Computed values

At the hybrid DFT (HSE06) level, Ga_Al–Zn_Al in wurtzite AlN (space group P63mc) (charge +1, spin 1, about Cs symmetry, nucleus: N with 2 Al at 1.90 Å, 1 Ga at 1.98 Å and 1 Zn at 2.11 Å, 3.25 Å from the atom with the most spin) shows a nitrogen-14 hyperfine interaction tensor eigenvalue closest to zero of -4.44 MHz, a ¹⁴N principal hyperfine coupling constant (middle by magnitude) of -5.78 MHz, a principal ¹⁴N hyperfine coupling constant of largest magnitude of 34.1 MHz and a core-polarization contribution to the ¹⁴N isotropic hyperfine coupling constant of -13.7 MHz.